formula & space group & case & method & remark & result \\
\hline
tetragonal Y2RuF2 & I4/mmm & (101) face, 13.5 Å film & vdW-DF2 & doubtful & density of electronic states g(E) within roughly 0.2 eV on either side of the Fermi level 0.392 states/eV per atom \\
VW$_3$CN$_3$ & P3m1, no. 156 & neutral N self-interstitial (N$_\text{i}$), supercell of 32 atoms & HISS+SOC & - & density of electronic states g(E) within roughly 0.4 eV on either side of the Fermi level 0.213 states/eV per atom \\
TiPtAu & - & (001) film, about 8 Å thick (on the ordered crystal's own axes) & HSE06 hybrid DFT & - & calculated band gap 0.00 eV \\
HfNb$_2$MoC$_4$ & C2/m, no. 12 & (010) surface, 7.9 Å thick film & BEEF-vdW & doubtful: it includes the strain energy of another functional's geometry & specific surface energy 3.02 J/m^2 \\